Computed values

[r2SCAN+D3(BJ)-ATM] InAl3P2As2 (R3m, rhombohedral), Si at the P position (next to 1 Al and 3 In), 1 in 8 (remark: doubtful: the moment doesn't fit the electron count, so bands are partly filled on this k-mesh): cell spin magnetic moment = 0.556 Bohr magnetons, largest local spin magnetic moment μ_spin = 0.126 Bohr magnetons
[AM05] Nb2MoSi2 (P4/mbm, tetragonal), Cr at the Mo position, 1 in 6 (remark: doubtful): cell spin magnetic moment = 1.472 Bohr magnetons
[DD-RSH-CAM] PtBr2I2 (P-1, triclinic), neutral missing I atom (site 1 of 2), 30-atom cell: cell spin magnetic moment = 1 Bohr magnetons, largest local spin magnetic moment μ_spin = 0.373 Bohr magnetons
[r2SCAN+rVV10] LiFePO4 (Cmcm, orthorhombic), neutral missing O atom (3-fold site), 28-atom cell: cell spin magnetic moment = 16 Bohr magnetons, largest local spin magnetic moment μ_spin = 3.565 Bohr magnetons